Simulation summary

ωB97M-V//r²SCAN+rVV10 gives the reaction Y* + 3 F* + SiBr4(g) → Y vacancy + YF2Br(g) + SiFBr3(g) at a top Y atom (originally bonded to 8 F) on YF3(010) (1.66 nm² cell) (remark: r2SCAN+rVV10 missed its lab check on which materials etch) an overall reaction energy, normalized per atom removed of 6.06 eV.

PBEsol + SOC + Landauer transport predicts that high-Σ asymmetric grain boundary in fcc Ir (Σ75, 52.2°, planes (3 4̄ 0)/(2 1̄1 10)) with interstitial C (rank 113 among 160 sites, lowest MLIP energy first, solute density 0.9 nm⁻²) (remark: the same calculation in r2SCAN missed its lab check on pure metals' clean boundaries) has a ΔRA relative to the clean boundary of 0.055 fΩ m², an ASR (area-specific resistance) of 0.667 fΩ m², a mean probability of electron backscattering into the (3 4̄ 0) grain for incidence from that grain of 56.6 %, a mean probability of electron backscattering into the (2 1̄1 10) grain for incidence from that grain of 56.1 % and a ballistic Landauer conductance per unit area of 0.8448 ×10¹⁵ S/m².

r²SCAN+rVV10 gives the reaction 1/2 H2(g) → H(surface) on H-passivated Ge(110) slab, one H per top Ge atom, with 4.4 H per square nanometre adsorbed on it (1.36 nm² surface cell) (remark: this method missed its lab check on metals; a rebuilt layer, which a real surface needn't reach) a coverage-averaged reaction energy, 0 → this coverage of 0.18 eV.

transition-state theory on r²SCAN+rVV10 with PBEsol's prefactor gives a single Zn adatom at a close-packed step of Rh(100) (remark: this method missed its lab check on barriers; the program warned about an electronic state; the slab's magnetism may be an artefact) a per-path rate constant for hopping along the foot of the step at 25 °C of 9800 s⁻¹, a per-path rate constant for hopping along the foot of the step at 100 °C of 540000 s⁻¹, a per-path rate constant for hopping along the foot of the step at 250 °C of 5.1e+07 s⁻¹ and a per-path rate constant for hopping along the foot of the step at 400 °C of 6.4e+08 s⁻¹.

ωB97M-V//ωB97X-D3(BJ) gives the product-side complex on the gas-phase ligand-exchange pathway from WH₃Cl₃ + BH₃ to WH₄Cl₂ + BH₂Cl (S = 0) (remark: not checked against measurements) a 298 K enthalpy referenced to the isolated reactants of -104.2 kJ mol⁻¹.

RPBE on r²SCAN geometries predicts that an added V atom in a-Ta₅₀C₂₅N₂₅ (relaxed from the largest voids, site-averaged) (remark: the same calculation in r2SCAN missed its lab check; a learned potential made the glass; an estimate, as the glass settled further at some sites; the glass settled further at some sites; single hops understate the barrier to diffusion) has a saddle-point energy of the lowest-barrier hop relative to bulk V of 1.60 eV.

LAK on r²SCAN geometries gives a Zn atom (bonded to 4 O; 3.09 Å from the defect) at an O vacancy (charge +2; the missing O was bonded to 1 In, 2 Ga and 1 Zn; nearest metals In at 2.3 Å, Ga at 2.3 Å, Ga at 2.4 Å, Zn at 2.9 Å and Ga at 3.0 Å) in amorphous multicomponent oxide with In, Ga and Zn cations in a mole ratio of 3:2:1 (remark: such values missed their lab check; a learned potential made the glass) a ⁶⁷Zn NQCC (C_Q) of 36.2 MHz.

r²SCAN+rVV10 predicts that the band of the wag of GeH2 bonded to two Ge (one mode per cell) at the reacting site after the step Ge2H6(g) → Ge2H5* + H* (at the two atoms of one dimer (bare Ge and bare Ge)) on clean Si(001)-2×1 (2.4 nm² cell) (remark: the product may have lower forms) has a harmonic vibrational frequency of 575 cm⁻¹ and a harmonic frequency of the deuterated isotopologue (D replacing H) of 415 cm⁻¹.

ωB97M-V/SMD//B3LYP-D4 with no outer waters and a literature proton hydration energy predicts that the aqueous equilibrium [Au(NO3)(H2O)] ⇌ [Au(NO3)(OH)]⁻ + H⁺ (ligand, in any protonation state: nitrate) (remark: this method missed its lab check; the method's mean absolute error on like measurements is 4.1 log units) has a dissociation constant (pKa, 25 °C) of 3.1 and a ΔG°_rxn(25 °C) of 17.8 kJ mol⁻¹.

r²SCAN+rVV10 on r²SCAN geometries gives one additional Sb atom in an sp²-bonded amorphous BN network (ground-state site in each structural model, averaged over models) (remark: not checked against measurements; the glass is a bond-switching model; the guest binds to a flaw of the glass in some cells; an electronic state is unsure) an ε(0/−) − E_v of 1.54 eV.

r²SCAN on HSE06 geometries predicts that a nearest-neighbor Mg_Zr–N_O pair in m-zirconium oxide (charge 0, spin 1/2, on the O site with 3 Zr at a mean 2.09 Å, about C1 symmetry, nucleus: Mg with 6 O at 2.01 to 2.30 Å and 1 N at 2.39 Å, part of the defect, 2.39 Å from the atom with the most spin) has a ²⁵Mg quadrupolar coupling constant C_Q of 5.32 MHz and a net spin within the atom's Voronoi cell of 0.011 electrons.

GGA-PBEsol predicts that zinc- and hafnium-codoped wurtzite Al₀.₇₅Sc₀.₂₅N, with 4.17% and 4.17% of cation sites occupied, respectively (zero pressure, single Al₃₂Sc₁₂Hf₂Zn₂N₄₈ SQS realization, lowest switching path found with all atoms free to move independently, 48 f.u.) (remark: not checked against measurements) has a ferroelectric switching barrier of 64.7 meV per formula unit.

HSE06 ΔSCF gives an O atom (bonded to 3 Al at 1.73 to 1.87 Å; 4.8 Å from the defect's centre; 4.2 Å into the amorphous Al2O3 from the interface) at an O vacancy (charge 0; 3.1 Å into the amorphous Al2O3 from the interface) in a stack of amorphous HfO₂/amorphous Al₂O₃ heterostructure (remark: atoms' shifts narrowly missed their lab check; one small model of the interface) an O 1s core-level shift relative to the same atom in the defect-free structure of -0.08 eV.

r2SCAN meta-GGA gives an H atom (neighbours Zn at 1.70 Å (which has 3 O), Zn at 1.79 Å (4 O); nearest O at 2.50 and 2.61 Å) at an O vacancy with one H 2.4 Å away (charge -1; as H on metal; the missing O was bonded to 1 In and 3 Zn; the metals nearest to the vacant site are In at 1.7 Å, Zn at 1.8 Å, Zn at 2.0 Å, Zn at 2.3 Å and In at 3.3 Å) in amorphous In-Zn oxide (In:Zn = 1:3) (remark: such values missed their lab check, which had only other elements; a learned potential made the glass; it may ionize in a larger cell; metals trap two of the electrons, and in HSE06 such forms are almost never as stable as charge +1; the sign means little, as η is near 1) a C_Q(²H) of -0.031 MHz and an asymmetry η_Q of the quadrupole coupling tensor of 0.94.

rev-vdW-DF2 predicts that CHOH on EtCp-precovered Ru(101̄5) (1.8 EtCp/nm²) (surface cell area 1.69 nm²) has a net Bader charge of the adsorbate of -0.34 e, a ΔΦ_ads of 0.12 eV and a maximum harmonic vibrational wavenumber of the adsorbate of 3280 cm⁻¹.

r²SCAN on r²SCAN+rVV10 geometries gives an unsupported 6-cation-layer (100) slab cleaved from ferroelectric o-ZrO₂ (Pca21) (polar axis c, 1×2 cell, bare, 1 Al for Zr and 1 F for O per 51 Å² cell, dopants in the second cation layer) (remark: the same calculation in r2SCAN+rVV10 missed its lab check; the doped film is only metastable with the dopants in the middle) an energy of segregation from the centre of the film (negative if exothermic) of -0.512 eV per Al.

HSE06 hybrid DFT predicts that Mo_Al in AlGa₇As₈ [#216] (ordered alloy) (remark: spin-orbit coupling matters here, and is left out; less sure for a partly filled d or f shell; a charge may not be stable) has an ε(+/0) − E_v of 0.95 eV, an E_c − ε(+/0) of 0.53 eV, an ε(0/−) − E_v of 1.18 eV and an E_c − ε(0/−) of 0.30 eV.

PBE0-D3(BJ)/SMD//B3LYP-D4 gives OH⁻-induced Si–Si cleavage of Si(SiH₃)₂(OH)-SiH₃ in water (cluster model for Si) (associative pathway, 2 additional explicit waters, etchant concentration 1 mol/L) (remark: this method missed its lab check; the change with temperature is unreliable) a per-bond log10 TST rate (rate in s⁻¹) for 1 M etchant at T = 80 °C of 3.4.

r²SCAN ΔSCF on r²SCAN+rVV10 geometries gives a Ru atom (bonded to 6 C, and to 4 W of the surface) of intact adsorbed Ru(EtCp)2 on clean (110) surface of tungsten (θ = 0.88 nm⁻²) (remark: not checked against measurements; partly dissociated, with a bond stretched by over 18%; less sure for a transition metal in a compound) a core-level Ru 3d5/2 binding-energy shift (relative to Ru bonded to 10 C in gaseous Ru(EtCp)2, after adding the adsorbate-free surface's work function) of -0.57 eV, an initial-state part of the Ru 3d5/2 shift (relative to Ru bonded to 10 C in gaseous Ru(EtCp)2, after adding the adsorbate-free surface's work function) of 2.21 eV and a final-state (screening) part of the Ru 3d5/2 shift (relative to Ru bonded to 10 C in gaseous Ru(EtCp)2, after adding the adsorbate-free surface's work function) of -2.78 eV.

r2SCAN meta-GGA predicts that an O atom (bonded to 2 In and 1 Ga at 1.91 to 2.23 Å) in amorphous In-Ga oxide (In:Ga = 1:2) (defect-free, quenched sample 7) (remark: such values missed their lab check; a learned potential made the glass) has a ¹⁷O quadrupole coupling constant (C_Q) of -2.65 MHz and an asymmetry η_Q of the quadrupole coupling tensor of 0.71.

HSE06 hybrid DFT gives a Ga dangling bond (backed by three N) with Ge in place of the Ga near the interface of HfO2 on GaN(0001) (0.7 Å into the GaN from interface 1, the Ga face, (0001), of GaN against HfO2) (remark: one site in one model; a hybrid's energy for a metal is a doubtful reference; not checked against measurements) a passivation reaction energy (negative if exothermic) exchanging atoms with Ge and α-Ga (Fermi level at mid-gap of GaN) of 1.20 eV.

r²SCAN+rVV10 predicts that the band of the antisymmetric stretch of H bonded to Mo and Si (mixed with the symmetric stretch of H bonded to Mo and Si; one mode per cell) at the reacting site after the step SiH2Cl* → SiH2* + Cl* (earlier: SiH2Cl2 dissociates at its bond to Cl) on clean (110) surface of molybdenum (cell area 1.1 nm²) (remark: such values missed their lab check in r2SCAN+rVV10; the product may have lower forms) has a harmonic vibrational frequency of 1064 cm⁻¹ and a harmonic frequency of the deuterated isotopologue (D replacing H) of 765 cm⁻¹.

HSE06 hybrid DFT predicts that Cr_Al in aluminium nitride (charge-neutral, N↑ − N↓ = 3) (remark: from a small supercell, whose images affect the defect strongly; the force constants are rough) has a Cr–N stretching force constant for the 2 nearest N neighbors of 9.3 eV/Å², a Cr–N stretching force constant for the 3rd nearest N atom of 8.7 eV/Å² and a spring constant along the line from chromium to the 4th closest nitrogen atom of 6.1 eV/Å².

ωB97X-D3(BJ) gives the reactant complex of the gas-phase protolysis MoO2Cl2 + CH3C(O)OH → MoO2(CH3C(O)O)Cl + HCl (singlet) a S_rel (298 K, 1 bar, separated reactants as zero) of -153.2 J/(mol K) and a net Hirshfeld charge on the first reactant moiety of -0.12 e.